DFT results

Compound, Space group, Case, Theory, Remark, Result
Nb₂Ta₄Mo₃, #164, -, SevenNet-0 (machine-learned potential), -, shear modulus (Hill average) 27.05 GPa; Young's modulus (Hill average) 77.90 GPa; elastic constant C11 248.0 GPa; elastic constant C12 196.2 GPa; elastic constant C13 199.7 GPa; elastic constant C33 262.2 GPa
C₂HgN₂Se₂, #12, -, LDA, -, hole mass (harmonic mean over directions) 0.668 m_e
MgHfN₂, #156, -, HSE06, -, lattice constant a 3.249 Å; lattice constant c 5.429 Å; density 7.720 g/cm³; mean distance to the nearest neighbour 2.074 Å; shortest distance from Mg to its first shell of neighbours 2.016 Å; longest distance from Mg to its first shell of neighbours 2.154 Å
TaMnNi₂, #123, -, PET-OMat-S (machine-learned potential), -, formation energy -0.23 eV/atom
NpB₂Si, #166, -, r²SCAN, doubtful: it includes the strain energy of another functional's geometry, formation energy 0.09 eV/atom
CaMgS₂, #59, -, r²SCAN, -, mean electron effective mass 0.54 m_e
GeSi₅, #13, "+3% biaxial strain in the (001) plane, other dimensions held", HSE06, -, mean distance to the nearest neighbour 2.410 Å; shortest distance from Ge to its first shell of neighbours 2.444 Å; longest distance from Ge to its first shell of neighbours 2.449 Å
C₁₂H₁₀P₂Te₂, #1, at 6 GPa, SOGGA11-X, -, theoretical band gap 2.32 eV